Calculated properties

Hf2S (P63/mmc), under 12 GPa | DFT-LDA (remark: doubtful: the average over energy may be far from the value at the Fermi level itself, and can even change the other way) | average DOS within approximately ±0.2 eV of the Fermi level 0.412 states/eV per atom
SrN2 (I4/mmm) | r2SCAN meta-GGA (remark: without LO-TO splitting) | maximum zone-center phonon frequency (no LO-TO splitting) 1583 cm⁻¹
Cd4SeTe3 (R3m) | PET-OMat-S (machine-learned potential) | mean atomic volume 34.7 Å^3/atom
TaWCr2N2 (P4mm) | r2SCAN meta-GGA (remark: doubtful: it includes the strain energy of another functional's geometry) | ΔH_f -0.47 eV per atom
Ag8CsY (C2/m) | DFT (PBE) | a-axis length 13.81 Å | cell parameter along the b axis 4.704 Å | length of lattice vector c 9.077 Å | mass density 6.393 g/cm³ | mean nearest-neighbour (NN) spacing 2.925 Å | lattice angle β of the conventional cell 107.1 degrees
Cd3S3Se2Zn2 (R3m), uniaxially strained by -4.5% along [1-100], zero transverse strain | mBJ | hole eff. mass (directional harmonic avg.) 0.494 m0
CdMg3S2Se2 (Cmm2) | DFT (PBEsol) | a-axis length 8.244 Å | cell parameter along the b axis 8.255 Å | length of lattice vector c 5.826 Å | mass density 3.412 g/cm³ | mean nearest-neighbour (NN) spacing 2.495 Å
zinc-blende SZn, uniaxially strained by +2% along [111], zero transverse strain | GW (G₀W₀@PBEsol) | theoretical band gap 3.18 eV; vs measured: unstrained SZn (β, F-43m): band gap = 3.54 eV (300 K)
VTaGe2 (R-3m) | TPSS | theoretical band gap 0.00 eV
Mn2AsPS6, sheet, +1.5% biaxial strain in its plane | DFT (PBEsol) (remark: doubtful) | E_strain 3.839 meV per atom | mean in-plane 2D stress (positive = tensile) 1.523 N/m
AlB5N6 (P-62m), uniaxially strained by +1.5% along [1-100] | r2SCAN meta-GGA (remark: doubtful) | effective mass of electrons 0.75 m0
O4TaY (P-4m2) | DFT (PBEsol) | lowest optical phonon frequency at Γ (imaginary shown as negative) -163.2 cm⁻¹ | average ε_∞ 5.922 | polarization-averaged long-wavelength refractive index 2.433 | refractive index difference n_e − n_o -0.262
BiSbSe3 (R3m) | PET-MAD-S 1.6+D3(BJ) (machine-learned potential) | Hill shear modulus 20.93 GPa | E_VRH 52.74 GPa | C11 75.75 GPa | C12 22.38 GPa | C13 23.28 GPa | C33 47.50 GPa
Hf2LaO7Y (Imma), -0.5% (100) biaxial strain | DFT (PBEsol) | effective mass of electrons 0.67 m0
Co2NiPt5Si8 (Cm), uniaxially strained by +1% along [100] | DFT (PBEsol) | average DOS within approximately ±0.4 eV of the Fermi level 0.258 states/eV per atom | E_strain 0.843 meV per atom | stress along the uniaxial loading direction (positive for tension) 2.065 GPa
Au2BaSe2 (I4/mmm) | WC | C44 12.57 GPa | ν_VRH 0.375 | polycrystalline longitudinal elastic wave velocity v_l 3.115 km s⁻¹ | aggregate shear-wave velocity V_S 1.394 km s⁻¹ | Debye temperature (elastic) 162.2 K